First-principles data

r2SCAN on r2SCAN+rVV10 geometries predicts that intact adsorbed Hf(NEtMe)4 on dried amorphous SiO2, with strained, exposed Si and 1.4 free OH per nm² (coverage 0.69 per nm²) (remark: one small patch, and a learned potential made the glass; the surface is metastable, as it has a lower form; at best metastable, as a reacted form is lower) has a shift of the vacuum level by the adsorbate (relative to the adsorbate-free surface) of -0.84 eV.